DFT results

| Formula | Case | Method | Remark | Result |
|---|---|---|---|---|
| amorphous HfO2 with 6.7 OH/nm² | reaction O-H* + GaMe3 → O-GaMe2* + CH4 (GaMe3 = trimethylgallium) at a full inhibitor layer of (dimethylamino)trimethylsilane (bound by SiMe3(NMe2) + H* → SiC3H9* + C2H7N; 2.5 per nm²), surface cell area 1.19 nm², p = 10 Pa | transition-state theory on rev-vdW-DF2//r2SCAN+rVV10 | not checked against measurements; one patch of a glass that a learned potential made; with estimated vibrations | Arrhenius activation energy of the reaction from the adsorbed state (250 °C) 0.51 eV; log10 of the rate constant of the reaction from the adsorbed state in s⁻¹ (250 °C) 8.2; log10 of the reverse rate constant in s⁻¹ (250 °C) -4.2; log10 of the reaction probability per collision (250 °C) -8.7 |
| amorphous SiO2 with 4.1 OH/nm² | reaction CoCp(CO)2 → Co(C5H5)(CO)* + CO (CoCp(CO)2 = dicarbonyl(cyclopentadienyl)cobalt) at a full inhibitor layer of bis(dimethylamino)dimethylsilane (bound by SiMe2(NMe2)2 + H* → SiC4H12N* + C2H7N; 2.1 per nm²), surface cell area 1.45 nm², p = 10 Pa | transition-state theory on optB88-vdW//r2SCAN+rVV10 | not checked against measurements; its electronic state is in doubt; one patch of a glass that a learned potential made; the slab has a lower form; with estimated vibrations | log10 of the net rate per site in s⁻¹, ignoring competing reactions (150 °C) -17.1; log10 of the net rate per site in s⁻¹, ignoring competing reactions (250 °C) -13.9; log10 of the net rate per site in s⁻¹, ignoring competing reactions (350 °C) -11.7 |
| clean W(110) | reaction AlCl3 → AlCl2* + Cl* at a full inhibitor layer of aniline (bound by aniline → C6H6N* + ½ H2; 2.7 per nm²), less one molecule per cell,, surface cell area 1.48 nm², p = 10 Pa | transition-state theory on rev-vdW-DF2//r2SCAN+rVV10 | not checked against measurements; the product can fall back, so it assumes a further step that takes 1 s; with estimated vibrations | log10 of the net rate per site in s⁻¹, ignoring competing reactions (150 °C) 0.1; log10 of the net rate per site in s⁻¹, ignoring competing reactions (250 °C) 0.1; log10 of the net rate per site in s⁻¹, ignoring competing reactions (350 °C) 0.1 |
| (NH2 + H)/Si(100)-(2×1) (1 NH2 and 1 H per dimer, all NH2 on the same side of the row) | reaction [C4H9S]* + Hf(NMe2)4 → NMe2* + [C4H9S]Hf(NMe2)3 (Hf(NMe2)4 = tetrakis(dimethylamido)hafnium) at a full inhibitor layer of butanethiol (bound by BuSH + NH2* → C4H9S* + NH3; 3.4 per nm²), less one molecule per cell,, 1.18 nm² supercell | r2SCAN+rVV10 | not checked against measurements | reaction energy (from the separated reactants to the adsorbed products) -0.85 eV |